formula  space group  system  theory  remark  result
Y-Fe-Ga compound Y2Fe2Ga  Immm  -  SevenNet-0 (machine-learned potential)  doubtful: it relaxed to a cell whose proportions differ from the given one's by over 8%  compression modulus 81 GPa
scheelite LuNbO4  I41/a  +1% biaxial strain in the (001) plane, other dimensions held  r²SCAN  -  lowest zone-centre optic mode frequency (negative when imaginary) 108.7 cm^-1; orientationally averaged electronic relative permittivity ε_r,∞ 4.548; isotropically averaged refractive index n(λ → ∞) 2.133; Δn (n_e − n_o) -0.085
Cu3VS2Te2  Cmm2  -  GGA-PBEsol  -  hole effective mass (harmonic mean over directions) 0.400 m_0; G_H 25.00 GPa; VRH-averaged elastic modulus E 63.04 GPa; Poisson's ratio (Voigt–Reuss–Hill average) 0.261; v_L (polycrystal) 3.779 km s⁻¹
Mg3BeP2O  P4/mmm  -  HSE  -  formation energy from the elements -0.9 eV per atom
Pb6SeSTe4  C2/m  -  r²SCAN+rVV10  doubtful: it includes the strain energy of another functional's geometry  formation energy from the elements -0.6 eV per atom
Al2WO6  P-31m  -2.4% biaxial strain in the (0001) plane  r²SCAN+D3(BJ)-ATM  -  calculated lowest direct bandgap 3.421 eV
calcium ruthenium nitride (CaRuN)  P42/mmc  -  HISS  -  density of electronic states g(E) within roughly 0.2 eV on either side of the Fermi level 0.316 states/eV per atom; G_H 71.31 GPa; VRH-averaged elastic modulus E 182.3 GPa; C11 434.0 GPa; C12 70.68 GPa; C13 63.80 GPa
Sc2SbSe  R3m  -  r²SCAN  -  intrinsic resistivity at 300 K 78 uOhm cm
NaCuGaBO4  I-4  -  RPA@r²SCAN  -  formation energy from the elements -1.9 eV per atom
GeSiS4  I-4  -  HSE  -  calculated lowest direct bandgap 3.896 eV
Mo-V compound Mo3V  Cmcm  -  GGA-PBEsol  -  ρ_calc 9.556 g cm⁻³; nearest-neighbor distance averaged over all atoms 2.653 Å; lattice parameter a 8.704 Å; unit-cell parameter b 8.756 Å; lattice parameter c 3.090 Å; avg. NN distance at the Mo site (14 neighbors) 2.854 Å
Ag-Au-In compound AgAu3In8  Pm-3m  -  LDA  -  formation energy from the elements -0.2 eV per atom
Ta-Ir-In compound TaIr2In  Fm-3m  -  MACE-MPA-0 (machine-learned potential)  -  C11 55.16 GPa; C12 232.7 GPa; C44 77.77 GPa
Ba-Au-Al compound Ba2AuAl2  R-3m  -  optB88-vdW  -  V/N 35 Å³ per atom
Mg-Ti-Ga compound MgTiGa2  P4/mmm  uniaxial strain ε = +0.8% along [001]  mTASK  -  density of electronic states g(E) within roughly 0.2 eV on either side of the Fermi level 0.321 states/eV per atom; mean Fermi speed 5.949 10⁵ m/s
Ti-Ni-Ag-Pd compound Ti8Ni2AgPd  I4/mmm  -  HSE  -  calculated E_g 0.0 eV